Computed values

r2SCAN+rVV10 gives Mg4Te3I2 (I-4m2, no. 119) a bulk modulus B0 of 21 GPa. r²SCAN predicts that Tb2Hf2O7 (Fd-3m) has a bulk modulus B0 of 186 GPa. r2SCAN+U predicts that BiMnAuO5 (Pbam) has a bulk modulus B0 of 101 GPa. r2SCAN+rVV10 predicts that NaLi2YP2 (P-3m1, no. 164) has a bulk modulus B0 of 53 GPa.